Computed values

r2SCAN on HSE06 geometries predicts that zinc incorporated on the tin sublattice (Zn_{Sn}) in tetragonal rutile SnO₂ (charge +1, spin 3/2, about Cs symmetry, nucleus: O with 2 Sn at 2.18 to 2.19 Å and 1 Zn at 2.28 Å, 2.88 Å from the atom with the most spin) (remark: a lower, rearranged state exists) has a ¹⁷O CQ of -11.4 MHz and a Voronoi spin population of the atom of 0.815 electrons.
HSE predicts that the nitrogen–phosphorus complex (N_{O}–P_{Si}) in zircon-type HfSiO₄ (charge -1, spin 1/2, about C1 symmetry, nucleus: O with 1 Si at 1.61 Å and 2 Hf at 2.18 to 2.19 Å, 2.19 Å from the atom with the most spin, the lower in isotropic coupling's size of 2 such) (remark: this charge is never the stable one; the sign means little, as η is near 1) has a ¹⁷O CQ of -2.77 MHz and a nuclear quadrupole coupling asymmetry η of 1.
r2SCAN on HSE06 geometries predicts that the fluorine–vacancy complex (F_{O}–Va_{Y}) in C-type Y₂O₃ (charge -1, spin 1/2, on the Y site with 6 O at a mean 2.28 Å, about C1 symmetry, nucleus: O with 4 Y at 2.26 to 2.32 Å, 2.79 Å from the atom with the most spin) (remark: this charge is never the stable one) has a ¹⁷O CQ of -1.58 MHz and a Voronoi spin population of the atom of 0.061 electrons.
r2SCAN on HSE06 geometries predicts that platinum incorporated on the aluminum sublattice (Pt_{Al}) in α-Al₂O₃ (R3̄c) (charge -1, spin 1, about C3 symmetry, nucleus: O with 4 Al at 1.85 to 1.99 Å, 4.8 Å from the atom with the most spin, mean of 3 alike) has a ¹⁷O CQ of 2.73 MHz and a Voronoi spin population of the atom of 0.005 electrons.
r2SCAN on HSE06 geometries gives the indium–niobium complex (In_{Hf}–Nb_{Hf}) in monoclinic HfO₂ (P2₁/c) (charge +1, spin 1/2, about C1 symmetry, nucleus: O with 2 Hf at 2.14 to 2.23 Å and 1 In at 2.21 Å, with the most spin) a ¹⁷O CQ of -11.6 MHz and a Voronoi spin population of the atom of 0.709 electrons.
r2SCAN on HSE06 geometries predicts that rhodium incorporated on the hafnium sublattice (Rh_{Hf}) in HfZrO₄ (Pc) (polar orthorhombic phase, Hf and Zr in alternate (001) planes, charge -2, spin 1/2, about C1 symmetry, nucleus: O with 2 Zr at 2.14 to 2.22 Å, 1 Rh at 2.15 Å and 1 Hf at 2.22 Å, 2.15 Å from the atom with the most spin) has a ¹⁷O CQ of -1.86 MHz and a Voronoi spin population of the atom of 0.003 electrons.
r2SCAN on HSE06 geometries gives Al on Mg's site next to a vacancy of Mg in MgO (Fm-3m) (charge 0, spin 1/2, about Cs symmetry, nucleus: O with 5 Mg at 2.14 to 2.22 Å, with the most spin) (remark: HSE06, which gave the structure, may spread the hole too far; its structure isn't quite that of the measured centre) a ¹⁷O CQ of -11.0 MHz and a Voronoi spin population of the atom of 0.607 electrons.
r2SCAN on HSE06 geometries gives Ca on Ga's site next to interstitial H in β-Ga2O3 (C2/m) (charge +1, spin 1/2, on the Ga site with 6 O at a mean 2.00 Å, about C1 symmetry, nucleus: O with 2 Ga at 1.90 to 2.07 Å and 1 Ca at 2.31 Å, with the most spin) a ¹⁷O CQ of -11.2 MHz and a Voronoi spin population of the atom of 0.709 electrons.
r2SCAN on HSE06 geometries predicts that rhenium incorporated on the silicon sublattice (Re_{Si}) in quartz (SiO₂) (P3₂21) (charge +2, spin 1/2, about C2 symmetry, nucleus: O with 1 Si at 1.73 Å and 1 Re at 1.77 Å, 1.77 Å from the atom with the most spin, mean of 2 alike) has a ¹⁷O CQ of -4.35 MHz and a Voronoi spin population of the atom of 0.098 electrons.
r2SCAN on HSE06 geometries gives the boron–phosphorus complex (B_{Si}–P_{Si}) in sinoite (Si₂N₂O) (charge +1, spin 1/2, about C1 symmetry, nucleus: O with 2 Si at 1.61 to 1.65 Å, 2.69 Å from the atom with the most spin) (remark: not fully relaxed) a ¹⁷O CQ of -5.03 MHz and a Voronoi spin population of the atom of 0.026 electrons.
r2SCAN on HSE06 geometries predicts that osmium incorporated on the titanium sublattice (Os_{Ti}) in rutile (TiO₂) (charge 0, spin 1, about D2h symmetry, nucleus: O with 3 Ti at 1.94 to 1.98 Å, 4.59 Å from the atom with the most spin, mean of 8 alike) has a ¹⁷O CQ of 1.38 MHz and a Voronoi spin population of the atom of 0.003 electrons.
r2SCAN on HSE06 geometries predicts that interstitial O next to interstitial O in hexagonal La2O3 (P-3m1) (charge -1, spin 1/2, about C1 symmetry, nucleus: O with 1 O at 1.44 Å and 4 La at 2.47 to 3.11 Å, part of the defect, 4.31 Å from the atom with the most spin) (remark: this charge is never the stable one) has a ¹⁷O CQ of -17.7 MHz and a Voronoi spin population of the atom of 0.002 electrons.
r2SCAN on HSE06 geometries gives the gallium–zinc complex (Ga_{In}–Zn_{In}) in bixbyite In₂O₃ (charge 0, spin 1/2, on the In site with 6 O at a mean 2.18 Å and the In site with 6 O at a mean 2.19 Å, about C1 symmetry, nucleus: O with 1 Ga at 1.97 Å and 2 In at 2.20 to 2.23 Å, 2.74 Å from the atom with the most spin) (remark: a lower, rearranged state exists) a ¹⁷O CQ of -2.43 MHz and a Voronoi spin population of the atom of 0.068 electrons.
r2SCAN on HSE06 geometries gives the lithium–nitrogen complex (Li_{Zn}–N_{O}) in ZnO (charge -1, spin 1/2, about C3v symmetry, nucleus: O with 1 Li at 1.92 Å and 3 Zn at 1.93 to 1.94 Å, 3.35 Å from the atom with the most spin, mean of 3 alike) a ¹⁷O CQ of 2.81 MHz and a Voronoi spin population of the atom of 0.006 electrons.
r2SCAN on HSE06 geometries predicts that C on O's site next to Y on Zr's site in monoclinic ZrO2 (P21/c) (charge +2, spin 1/2, on the O site with 3 Zr at a mean 2.09 Å, about C1 symmetry, nucleus: O with 4 Zr at 2.13 to 2.32 Å, 2.59 Å from the atom with the most spin) has a ¹⁷O CQ of -1.00 MHz and a Voronoi spin population of the atom of 0.018 electrons.
r2SCAN on HSE06 geometries predicts that the lanthanum–hydrogen complex (La_{Zr}–Hᵢ) in zircon-type ZrSiO₄ (charge +1, spin 1/2, about C1 symmetry, nucleus: O with 1 Si at 1.68 Å, 1 Zr at 2.22 Å and 1 La at 2.58 Å, with the most spin) (remark: this charge is never the stable one) has a ¹⁷O CQ of -5.92 MHz and a Voronoi spin population of the atom of 0.395 electrons.
r2SCAN on HSE06 geometries gives Ru on Ti's site in tetragonal SrTiO3 (I4/mcm) (charge 0, spin 1, about C1 symmetry, nucleus: O with 1 Ru at 1.94 Å, 1 Ti at 1.99 Å and 2 Sr at 2.68 to 2.69 Å, 1.94 Å from the atom with the most spin) (remark: some of the distortion may be the host's own) a ¹⁷O CQ of -3.14 MHz and a Voronoi spin population of the atom of 0.154 electrons.
r2SCAN on HSE06 geometries predicts that molybdenum incorporated on the germanium sublattice (Mo_{Ge}) in rutile GeO₂ (P4₂/mnm) (charge +1, spin 1/2, about D2h symmetry, nucleus: O with 3 Ge at 1.88 to 1.92 Å, 3.45 Å from the atom with the most spin, mean of 4 alike) has a ¹⁷O CQ of 7.95 MHz and a Voronoi spin population of the atom of 0.006 electrons.
r2SCAN on HSE06 geometries gives tungsten incorporated on the gallium sublattice (W_{Ga}) in InGaZnO₄ (P2/m) (Ga and Zn ordered in rows, charge +1, spin 1, about Cs symmetry, nucleus: O with 1 Ga at 1.92 Å, 1 W at 1.93 Å and 1 Zn at 2.04 Å, 1.93 Å from the atom with the most spin, mean of 2 alike) a ¹⁷O CQ of 5.31 MHz and a Voronoi spin population of the atom of 0.089 electrons.